hybrid DFT (HSE06) predicts that Sc on Al's site next to interstitial H in wurtzite AlN (P63mc) has a metastable (+/0) defect level above the top of the valence band of 4.34 eV, a metastable (+/0) defect level below the bottom of the conduction band of 1.26 eV, a metastable (0/-) defect level above the top of the valence band of 2.07 eV and a metastable (0/-) defect level below the bottom of the conduction band of 3.52 eV.
hybrid DFT (HSE06) predicts that Cl6MgMn (C2) has a calculated band gap energy E_g of the free-standing monolayer of 2.39 eV.
r2SCAN+U gives the Mo2O16P4Sr(001) surface (P21/c) (O-terminated, with O, P and O beneath, from the bulk band edges) an EA of 5.40 eV.
r2SCAN with HSE06 band edges predicts that a P self-interstitial in Al2AsP (P-4m2) has a number of unpaired electrons per defect of charge +1 of 0.00, a number of unpaired electrons per defect of charge 0 of 1 and a number of unpaired electrons per defect of charge -1 of 0.00.